Formula  Space group  System  Method  Remark  Result
Pt₃In₅Ga  I4̄m2, #119  (1 0 0) face, 9.1 Å slab  PBE  -  density of states within about 0.2 eV of the Fermi energy 0.464 states/eV per atom
In3NPAs  P3m1  -  PBE  -  density of states within about 0.2 eV of the Fermi energy 0.127 states/eV per atom
HfIr₃  -  slab cut parallel to the (111) plane, t ≈ 9 Å, outermost Hf atoms replaced with Zr  PBEsol  -  density of states within about 0.2 eV of the Fermi energy 1.104 states/eV per atom
NiSi  -  slab cut parallel to the (001) plane, t ≈ 8 Å, outermost Si atoms replaced with Ge  r²SCAN  doubtful  density of states within about 0.2 eV of the Fermi energy 0.370 states/eV per atom
TiGeSi  C2/c, #15  (0 0 1) face, 4.3 Å slab  LDA  -  density of states within about 0.2 eV of the Fermi energy 0.783 states/eV per atom
1T-TiTe₂  -  free-standing 2D crystal, 4-layer stack  PBE+D3(BJ)  -  density of states within about 0.2 eV of the Fermi energy 0.490 states/eV per atom
Ge₄SiC₃  P3m1, #156  (112̄0) face, 8.4 Å slab  PBEsol  -  density of states within about 0.2 eV of the Fermi energy 0.292 states/eV per atom
ordered HfGe₀.₅Si₁.₅  C2, #5  -  PBE  -  density of states within about 0.2 eV of the Fermi energy 0.305 states/eV per atom
1T-PtSe₂  P3̄m1, #164  -  PBEsol  -  density of states within about 0.2 eV of the Fermi energy 0.254 states/eV per atom
AgAl  P6̄m2, #187  (112̄0) face, 7.4 Å slab  PBE  doubtful  density of states within about 0.2 eV of the Fermi energy 0.309 states/eV per atom
MnP-type PtGe  -  (0 0 1) face, 9.2 Å slab  PBE  doubtful  density of states within about 0.2 eV of the Fermi energy 0.462 states/eV per atom
hexagonal close-packed Na  -  (0001) face, 6.2 Å slab  PBEsol  -  density of states within about 0.2 eV of the Fermi energy 0.480 states/eV per atom
TiWAl4  Amm2  (010) surface, 5.8 Å film  PBE  -  density of states within about 0.2 eV of the Fermi energy 0.822 states/eV per atom
Ca2N  R-3m  (11-20) surface, 9.0 Å film  PBE+D3(BJ)  -  density of states within about 0.2 eV of the Fermi energy 0.362 states/eV per atom
NbMo  P2/m, #10  (1 0 0) face, 3.7 Å slab  PBEsol  -  density of states within about 0.2 eV of the Fermi energy 1.150 states/eV per atom
Fe3Co2  R-3m  -  PBEsol  -  density of states within about 0.2 eV of the Fermi energy 0.803 states/eV per atom; spin polarisation of the electronic states near the Fermi level -60.19 %; largest atomic spin magnetic moment 2.595 Bohr magnetons